DFT results

Q: What does r²SCAN molecular dynamics give for a recoiling Te atom in Sb2Te3 (tetradymite structure, bonded to 3 Sb, 140-atom cell at 0 K, at r2SCAN+rVV10's lattice, kicked about 3° off the line of one of its bonds, towards that neighbour, 3° from pointing at a bonded neighbour, 53° from the c axis, on a line that passes 0.2 Å from the Sb atom 3.0 Å ahead, one trajectory after a recoil of 35.7 eV)?
A: The distance of the primary knock-on atom (PKA) from its initial position at 7.45 fs is 0.54 Å, the distance of the primary knock-on atom (PKA) from its initial position at 10.58 fs is 0.77 Å, the distance of the primary knock-on atom (PKA) from its initial position at 15.55 fs is 1.10 Å, the distance of the primary knock-on atom (PKA) from its initial position at 24.78 fs is 1.50 Å, the distance of the primary knock-on atom (PKA) from its initial position at 34.33 fs is 1.59 Å and the distance of the primary knock-on atom (PKA) from its initial position at 53.32 fs is 1.57 Å.

Task: estimate the r²SCAN molecular dynamics result for a recoil event initiated on the nitrogen sublattice of BN in F-43m (29.7 eV PKA bonded to 4 B, 184-atom supercell, 0 K, recoil along [1 0.08 0.09], 55° from the direction to a bonded neighbor, impact parameter 0.5 Å relative to the N atom 3.6 Å ahead, single trajectory).
Answer: distance of the primary knock-on atom (PKA) from its initial position at 2.78 fs 0.55 Å, distance of the primary knock-on atom (PKA) from its initial position at 3.92 fs 0.75 Å, distance of the primary knock-on atom (PKA) from its initial position at 5.13 fs 0.95 Å, distance of the primary knock-on atom (PKA) from its initial position at 7.83 fs 1.32 Å, distance of the primary knock-on atom (PKA) from its initial position at 12.08 fs 1.78 Å and distance of the primary knock-on atom (PKA) from its initial position at 17.92 fs 2.14 Å